{"formula": "(101)-oriented alpha-cristobalite SiO₂ with a silanol number of 4.9 OH/nm2 (all single silanols)", "case": "reaction O-BEt2* + NH3 → O-BEt(NH2)* + C2H6 (co-reactant's ligand exchange; following O-H* + BEt3 → O-BEt2* + C2H6; the grafted B is bonded to one O of the surface), 1.63 nm² supercell", "xc": "r2SCAN+rVV10", "ZPE(TS) − ZPE(adsorbed reactants) [eV]": -0.11, "zero-point vibrational energy (ZPVE) correction to the transition state energy with respect to the isolated reactants [eV]": 0.05, "zero-point energy correction to the adsorption energy before reaction [eV]": 0.16, "vibrational zero-point energy of the separated products relative to the separated reactants [eV]": 0.08}
{"formula": "gaseous GaCl2(NHtBu)", "case": "name: (tert-butylamido)dichlorogallium", "xc": "binary-encounter-Bethe (BEB) theory on Hartree-Fock orbitals with an ωB97M-V threshold", "remark": "this method missed its lab check", "maximum of the total ionization cross section σ_ion(E) for electron collisions [Å²]": 20.8}
{"formula": "acac adsorbed on Al/Cu-terminated η2-CuAl(001) (axes b < c < a)", "case": "acac: acetylacetonate", "xc": "RPBE//rev-vdW-DF2", "remark": "the same calculation in rev-vdW-DF2 missed its lab check", "formation energy E_f with respect to gaseous CH₄, H₂O and H₂ [eV]": 4.68}
{"formula": "amorphous phase of In-Ga-Zn-O with 5:1:3 cation stoichiometry", "case": "In atom (bonded to 5 O; 2.44 Å from the defect) at interstitial H (charge +1; as a hydroxyl; nearest metals Zn at 2.4 Å, Ga at 2.4 Å, In at 2.4 Å, In at 2.5 Å and Zn at 2.6 Å)", "xc": "r2SCAN meta-GGA", "remark": "not checked against measurements; a learned potential made the glass; without the cell's charged background, about 0.2 eV higher per unit of positive charge; with the core hole its sign may differ", "In 1s binding energy shift without final-state effects, relative to the In average in the defect-free film [eV]": 0.00, "defect-induced initial-state shift in the In 1s binding energy of the same atom [eV]": -0.05}
{"formula": "dissociation of adsorbed AlH₃ into AlH₂* and H* on Al-terminated Ni₂Al₃(101̄1)", "xc": "r2SCAN+rVV10//rev-vdW-DF2", "remark": "this method puts whole depositions too far uphill", "reaction energy relative to isolated adsorbed species, without coadsorbate interactions [eV]": 0.07}
{"formula": "GaAs", "sg": "F4̄3m", "case": "substitutional Cr on the Ga site at the As-core undissociated 60° dislocation, Burgers vector 1/2⟨110⟩, line along ⟨110⟩, glide plane (111), core structure: glide set, with a 5/7 ring and a single period, one defect per 16.0 Å of line", "xc": "HSE06 on r2SCAN geometries", "remark": "not checked against measurements", "lowest-formation-energy charge state in the dislocation core, EF at midgap [e]": 0.00, "stable q (bulk site, EF − EV = Eg/2) [e]": -1, "ε(0/-1) − E_VBM,bulk at the core [eV]": 0.80, "Fermi level above the bulk VBM at which the defect in the bulk changes between charge states +1 and 0 [eV]": 0.09, "Fermi level above the bulk VBM at which the defect in the bulk changes between charge states 0 and -1 [eV]": 0.62}
{"formula": "reaction chd* → cyclo[CH2CHCHCHCHCH]* + H* on Ru(0001) precovered with 3.1 Me-amd per nm²", "case": "1.59 nm² cell, Me-amd: N,N'-dimethylacetamidinate, chd: 1,3-cyclohexadiene", "xc": "harmonic transition-state theory on r2SCAN+rVV10//rev-vdW-DF2", "remark": "the same calculation in rev-vdW-DF2 missed its lab check on clean surfaces' barriers; any barrier to entering the layer is left out; may be too fast, as any rise to the separated fragments isn't counted", "log10(reaction probability per collision from the gas) at 300 °C, site blocking by the layer ignored": -2.5}
{"formula": "amorphous In-Ga-Zn oxide (In:Ga:Zn = 1:4:1)", "case": "O atom (neighbours Ga at 1.84 Å (which has 4 O), Zn at 1.92 Å (4 O), In at 2.26 Å (5 O)), defect-free, quenched sample 5, 1 eV broadening, energy scale calibrated to ZnO's measured peak", "xc": "r2SCAN with half a core hole", "remark": "not checked against measurements; a learned potential made the glass", "σ_peak (O K-edge absorption, 1st of 2 peaks) [Mb]": 1.16, "absolute height of the 2nd of 2 peaks in the oxygen K-edge absorption spectrum [Mb]": 0.55}
{"formula": "wurtzite GaN", "sg": "P63mc", "case": "P on N's site next to P on N's site, charge +1, spin 1/2, about Cs symmetry, nucleus: Ga with 4 N at 1.94 to 1.96 Å, 3.3 Å from the atom with the most spin, mean of 2 alike", "xc": "HSE06 hybrid DFT", "remark": "this charge is never the stable one; the isotropic part lacks core polarization", "⁶⁹Ga principal hyperfine coupling constant (smallest in magnitude) [MHz]": -7.12, "gallium-69 hyperfine parameter along the principal axis of second-strongest coupling [MHz]": -9.58, "principal value of A(⁶⁹Ga) with the greatest magnitude [MHz]": -10.1}
{"formula": "gaseous Co(CO)2(NO)(PMe3)", "case": "name: dicarbonyl(nitrosyl)(trimethylphosphine)cobalt", "xc": "B2GP-PLYP-D3(BJ)//ωB97X-D3(BJ)", "remark": "not checked against measurements", "VIE [eV]": 7.16, "adiabatic IE [eV]": 6.85, "adiabatic electron affinity (EA_a) [eV]": -0.02, "anion vertical detachment energy [eV]": 0.74}
{"formula": "bare Ge(100)-p(2×2), buckled-dimer reconstruction", "case": "reaction SiH2Cl2 → SiH2Cl* + Cl* (dissociative adsorption), 1.28 nm² surface cell", "xc": "transition-state theory on HSE06-D3(BJ)//r2SCAN+rVV10", "remark": "r2SCAN+rVV10 missed its lab check on barriers; a barrierless path may exist", "log10 k_ads→TS (k in s⁻¹) at 300 °C": 9.4, "log10 k_ads→TS (k in s⁻¹) at 400 °C": 9.7}
{"formula": "bare α-Al₂O₃ (0001) substrate", "case": "C atom (bonded to 3 H and C; C-C 1.52 Å; one of 8 alike) of intact adsorbed Ta(NtBu)(NEt2)3, coverage = 0.73/nm2", "xc": "r2SCAN+rVV10", "remark": "partly dissociated, with a bond stretched by over 18%", "d_C-H [Å]": 1.09, "z coordinate relative to the highest non-hydrogen atom of the slab without adsorbate [Å]": 4.3}
{"formula": "bare m-ZrO₂(1̄11)", "case": "reaction SiH3(NiPr2) → SiH3* + NiPr2* (dissociative adsorption), 1.33 nm² supercell", "xc": "r2SCAN+rVV10", "TS bond length of the new Si-O bond [Å]": 1.65, "TS bond length of the new N-Zr bond [Å]": 2.25, "TS bond length of the scissile Si-N bond [Å]": 2.65}
{"formula": "gas-phase ion-pair formation e⁻ + Mg(EtCp)F → Mg(EtCp)⁺ + F⁻ + e⁻", "xc": "r2SCAN-D4//ωB97X-D3(BJ)", "remark": "not checked against measurements", "thermodynamic energy threshold E_thr at 0 K [eV]": 9.15}
{"formula": "rutile GeO₂", "sg": "P4₂/mnm", "case": "Y_Ge center, net magnetization 2 μB (q = +1), 1 μB (q = 0)", "xc": "HSE06 hybrid DFT", "remark": "from an extrapolated curve; such values missed their lab check", "relaxation energy in charge state +1, from the equilibrium geometry of charge state 0 [eV]": 1.04, "Huang–Rhys factor in charge state +1, starting from the geometry of charge state 0": 25}
{"formula": "S diffusion along the Σ3 (112)[1-10] symmetric tilt grain boundary in fcc Rh", "xc": "r2SCAN meta-GGA", "remark": "this method missed its lab check", "S_Rh–V_Rh pair migration barrier along [11̄0] [eV]": 0.76, "S_Rh–V_Rh pair migration barrier along [111̄] [eV]": 1.03, "Em of the S interstitial/interstitialcy along [11̄0] [eV]": 0.75, "Em of the S interstitial/interstitialcy along [111̄] [eV]": 2.72}
{"formula": "perovskite BaTiO₃ supercell of 8 formula units with 1 Ti replaced by Al and 1 H added interstitially", "case": "lowest-energy configuration found, zero stress, space group P1, pseudocubic axes a ≤ b ≤ c, single-domain response at 0 K and constant strain", "xc": "DFT-LDA", "remark": "the same calculation in r2SCAN+rVV10 missed its lab check; the cell is polar, so this may be a frozen ferroelectric's response", "isotropic average of the static dielectric tensor": 99.1, "static k-value in the a direction": 161, "zero-frequency dielectric constant for E ∥ b": 83.1, "c-axis static dielectric constant": 53.3}
{"formula": "adsorbate-free β-Si₃N₄(0001)", "case": "surface Si atom (bonded to 3 N, and to F of the adsorbate; 1.7 Å below the adsorbate-free surface's top heavy atom) beside reacted CF4 (split into CF2 (on N) and 2 × F (on Si)), coverage = 0.67/nm2", "xc": "PBEsol ΔSCF on r2SCAN+rVV10 geometries", "remark": "its lab check passed, but had no case like this; the surface is metastable, as it has a lower form; other products may be lower", "Si 2p3/2 binding energy (referenced to the vacuum level of the adsorbate-free surface, calibrated to one measured line) [eV]": 107.22, "ΔEB(Si 2p3/2) relative to the substrate line [eV]": 0.49}
{"formula": "clean (100)-oriented TiN surface", "case": "N atom (in C4H12NSi; bonded to H, C and Si, and to Ti of the surface) of the adsorbed product of the step SiH2(NHtBu)2 → SiH2(NHtBu)* + NHtBu*, coverage = 0.86/nm2", "xc": "r2SCAN ΔSCF on r2SCAN+rVV10 geometries", "remark": "not checked against measurements; the program warned about the relaxation's electronic state; the product may have lower forms; the hole is probably overscreened in this small cell", "core-level N 1s binding-energy shift (relative to N bonded to H, C and Si in gaseous SiH2(NHtBu)2, after adding the adsorbate-free surface's work function) [eV]": -1.03, "final-state (screening) part of the N 1s shift (relative to N bonded to H, C and Si in gaseous SiH2(NHtBu)2, after adding the adsorbate-free surface's work function) [eV]": -2.19}
{"formula": "Pt on W's site in free-standing monolayer 2H-WSe2", "xc": "rev-vdW-DF2", "remark": "such values missed their lab check", "charge-state transition level (+/0) referenced to the VBM [eV]": 0.11, "charge-state transition level (0/−) referenced to the VBM [eV]": 1.09, "charge-state transition level (0/−) under the CBM [eV]": 0.51}
{"formula": "bare Ir(111)", "case": "ordered monolayer of the carboxylic acid C7H6O2 (R-COOH → RCOO* + ½ H2, R = phenyl), 5.24 molecules per nm², 2 per cell", "xc": "rev-vdW-DF2", "average number of bonds anchoring the adsorbate to the surface [per molecule]": 2, "mean d(O_mol–Ir_surf) [Å]": 2.10}
{"formula": "amorphous oxide of Ga and Zn in the atomic ratio 2:1", "case": "Ga atom (bonded to 5 O; to 4 O without the defect; 3.81 Å from the defect) at an O vacancy (charge 0; the missing O was bonded to 3 Ga; nearest metals Ga at 1.4 Å, Ga at 1.9 Å, Ga at 2.7 Å, Zn at 3.2 Å and Ga at 3.5 Å)", "xc": "HSE06 on r2SCAN geometries", "remark": "such values missed their lab check; a learned potential made the glass", "⁷¹Ga C_Q [MHz]": 8.7}
{"formula": "SiCl₂ adsorbed on the Si-terminated Mo₃Si(110) surface pre-covered by 14.8 F nm⁻²", "case": "surface cell area 1.35 nm²", "xc": "RPBE//rev-vdW-DF2", "remark": "the same calculation in rev-vdW-DF2 missed its lab check on clean surfaces; the surface itself rearranges; the layer rearranges into a lower form than its reference; the layer has a lower arrangement that the search missed; may include a further rebuilding of the surface", "E_ads (negative if bound) [eV]": -0.43}
{"formula": "dimerized Si(100) (2×1) with a monolayer of H, one on each dimer atom", "case": "C atom (in C5H9O2; bonded to 3 H and C; one of 2 alike) of reacted acetylacetone (enol) (turned into C5H9O2 (with H from the slab, on Si)), coverage = 0.85/nm2", "xc": "r2SCAN ΔSCF on r2SCAN+rVV10 geometries", "remark": "not checked against measurements; other products may be lower", "C 1s chemical shift relative to C bonded to 3 H and C in gas-phase Hacac, mean of 2 such atoms [eV]": -1.82, "initial-state part of the C 1s shift (relative to C bonded to 3 H and C in gaseous Hacac, a mean over 2 such atoms) [eV]": -0.30, "final-state (screening) part of the C 1s shift (relative to C bonded to 3 H and C in gaseous Hacac, a mean over 2 such atoms) [eV]": -1.52}